{"compound": "TiSnH6", "space_group": "Fm-3m, #225", "method": "SevenNet-0 (machine-learned potential)", "bulk modulus [GPa]": 50}
{"compound": "Cr3NbC4", "space_group": "Fmm2, #42", "method": "PET-OMat-S (machine-learned potential)", "bulk modulus [GPa]": 328}
{"compound": "CrReO6", "space_group": "P4/mmm", "method": "CHGNet 0.3.0 (machine-learned potential)", "bulk modulus [GPa]": 154}
{"compound": "Ag2Sb2MnTe6", "space_group": "C2/m, #12", "method": "MACE-MPA-0 (machine-learned potential)", "bulk modulus [GPa]": 33}
{"compound": "Sc3Ca2O6", "space_group": "C2/m, #12", "method": "r²SCAN", "bulk modulus [GPa]": 134}
{"compound": "ZnPd3Y2Si4", "space_group": "P-4m2, #115", "method": "MACE-MPA-0 (machine-learned potential)", "bulk modulus [GPa]": 120}
{"compound": "ZrTi3C3", "space_group": "Cmcm, #63", "method": "MACE-MPA-0 (machine-learned potential)", "bulk modulus [GPa]": 200}
{"compound": "Ca4N2HBr", "space_group": "R-3m, #166", "method": "PBEsol+D3", "bulk modulus [GPa]": 61}